Computed values

r²SCAN+rVV10 with HSE06 band edges run on trigonal Ge2Sb2Te5(0001) covered by hexagonal NbSe2(0001) (remark: this method failed a lab check: a barrier's change between two metals on one substrate) finished: electron injection barrier = 0.502 eV, hole injection barrier = -0.169 eV
DFT-r2SCAN run on Re3Y on amorphous HfO2 (remark: a learned potential made the glass; this method failed a lab check: effective work function on HfO₂) finished: effective gate work function φ_m,eff = 3.50 eV